## SnPb2CdZnSe5 (Cm, no. 8)
AM05 results
remark: doubtful: it includes the strain energy of another functional's geometry
energy of mixing from Pb3CdZnSe5 and Sn3CdZnSe5 in the Cm structure: 3.438 meV/atom

## Sn2PbCdZnSe5 (Cm, no. 8)
AM05 results
remark: doubtful: it includes the strain energy of another functional's geometry
energy of mixing from Pb3CdZnSe5 and Sn3CdZnSe5 in the Cm structure: 0.403 meV/atom